Q: What does PET-MAD-S 1.6 (machine-learned potential) give for ordered In0.5Ga0.5Se [I222]?
A: The formation enthalpy is -0.5 eV per atom.